Simulation summary

Calculations on lithium at the silicon position in β-silicon nitride in P6_3/m (charge state -3) with r2SCAN yield a Li off-site displacement Δr of 0.06 Å. With r2SCAN, we obtain for lithium at the gallium position in wurtzite gallium nitride (charge state -2) a Li off-site displacement Δr of 0.01 Å. Calculations on Li on Zn's site in ZnInGaO4 in R3m (ordered model, charge -1) with r2SCAN yield a Li off-site displacement Δr of 0.01 Å.